Computed values

When F5 Ga1 Mg1 [C222₁, no. 20] is calculated with r2SCAN meta-GGA, the rms displacement u_rms of Mg along [100] at T = 298 K is 0.079 Å, the Mg rms displacement from equilibrium along b, ⟨u_b²⟩^(1/2), at 298 K is 0.081 Å, the 298 K rms displacement ⟨u_c²⟩^(1/2) of magnesium atoms is 0.078 Å, the rms displacement u_rms of Ga along [100] at T = 298 K is 0.079 Å, the Ga rms displacement from equilibrium along b, ⟨u_b²⟩^(1/2), at 298 K is 0.070 Å and the 298 K rms displacement ⟨u_c²⟩^(1/2) of gallium atoms is 0.071 Å.
We ran r2SCAN meta-GGA on K1 Na2 O9 P3 [P-1, no. 2] and found that its rms displacement u_rms of K along [100] at T = 298 K is 0.159 Å, its K rms displacement from equilibrium along b, ⟨u_b²⟩^(1/2), at 298 K is 0.172 Å, its 298 K rms displacement ⟨u_c²⟩^(1/2) of potassium atoms is 0.145 Å, its rms displacement u_rms of Na along [100] at T = 298 K is 0.127 Å, its Na rms displacement from equilibrium along b, ⟨u_b²⟩^(1/2), at 298 K is 0.146 Å and its 298 K rms displacement ⟨u_c²⟩^(1/2) of sodium atoms is 0.132 Å.
We ran r2SCAN+U+rVV10 on vanadium(III) oxide chloride (VOCl) [Pmmn, no. 59] and found that its rms displacement u_rms of Cl along [100] at T = 298 K is 0.087 Å, its Cl rms displacement from equilibrium along b, ⟨u_b²⟩^(1/2), at 298 K is 0.162 Å and its 298 K rms displacement ⟨u_c²⟩^(1/2) of chlorine atoms is 0.101 Å.
We ran r2SCAN+U on Cr4 F11 O1 [C2, no. 5] and found that its rms displacement u_rms of F along [100] at T = 298 K is 0.096 Å, its F rms displacement from equilibrium along b, ⟨u_b²⟩^(1/2), at 298 K is 0.091 Å and its 298 K rms displacement ⟨u_c²⟩^(1/2) of fluorine atoms is 0.091 Å.